{"compound": "MnP-type nickel monosilicide(001) surface", "space_group": "Pnma, No. 62", "system": "8.3 Å film", "method": "r2SCAN", "work function [eV]": 4.5, "measured": "NiSi (Pnma): work function = 4.82 eV"}
{"compound": "tetragonal GeLaNPd(100) surface", "space_group": "P4/nmm, No. 129", "system": "7.9 Å film", "method": "HSE06", "work function [eV]": 2.7}
{"compound": "AlMoTi2", "system": "film, in (110) orientation,, about 14 Å thick, with Ta for the outermost Ti", "method": "LDA+SOC", "work function [eV]": 5.1}
{"compound": "Nb2RhS6", "system": "neutral vacant Rh site in a sheet, 45-atom cell", "method": "HSE06", "work function [eV]": 6.4}
{"compound": "rhombohedral Al4NiPtRu2(11-20) surface", "space_group": "R-3m, No. 166", "system": "6.3 Å film", "method": "HSE06", "work function [eV]": 4.8}
{"compound": "tetragonal IrTaTi2(110) surface", "space_group": "P4/mmm, No. 123", "system": "6.5 Å film", "method": "v2-sregTM", "work function [eV]": 4.5}
{"compound": "rhombohedral AlLaPt4Zn2(10-10) surface", "space_group": "R-3m, No. 166", "system": "4.9 Å film", "method": "r2SCAN", "work function [eV]": 3.8}
{"compound": "Au8CuGe2", "space_group": "C2/m", "system": "(010) surface, 16.0 Å film", "method": "HSE06", "work function [eV]": 4.8}
{"compound": "tetragonal Al3Co2Cu(101) surface", "space_group": "P4/mmm, No. 123", "system": "5.4 Å film", "method": "r2SCAN", "remark": "doubtful: the cells may be in different spin or electronic states, so their differences needn't come from the stated change", "work function [eV]": 4.2}
{"compound": "tetragonal CoPd3(110) surface", "space_group": "P4/mmm, No. 123", "system": "5.7 Å film", "method": "PBEsol", "work function [eV]": 5.0}
{"compound": "NiCu2Sn4", "space_group": "C2/m", "system": "(001) surface, 5.1 Å film", "method": "HSE12", "remark": "doubtful", "work function [eV]": 4.4}
{"compound": "monoclinic BrISc", "space_group": "P2_1/m, No. 11", "system": "freestanding sheet, 4 layers", "method": "LDA", "work function [eV]": 3.6}
{"compound": "tetragonal CHf2N(110) surface", "space_group": "P4/nmm, No. 129", "system": "6.8 Å film", "method": "r2SCAN+SOC", "work function [eV]": 2.8}
{"compound": "tetragonal As2Ir2Sr(100) surface", "space_group": "I4/mmm, No. 139", "system": "4.0 Å film", "method": "TM", "work function [eV]": 4.5}
{"compound": "Ta2Pd3", "space_group": "I4/mmm", "system": "(110) surface, 7.9 Å film", "method": "HSE06", "work function [eV]": 4.2}
{"compound": "orthorhombic Ge2ScY(110) surface", "space_group": "Pmc2_1, No. 26", "system": "9.4 Å film", "method": "PBEsol", "work function [eV]": 3.1}